MnCdAsCl (R3m) / PBE (remark: not the ground state) / lattice parameter a 4.256 Å / c-axis length 21.16 Å / D_calc 4.168 g/cm3 / nearest-neighbor distance averaged over all atoms 2.539 Å / shortest center-to-vertex distance in the Mn coordination polyhedron 2.507 Å / maximum first-shell Mn–neighbour separation r_max 2.564 Å
InCuO2 (P4mm) / PBE / lattice parameter a 3.999 Å / c-axis length 3.323 Å / D_calc 6.574 g/cm3 / nearest-neighbor distance averaged over all atoms 2.074 Å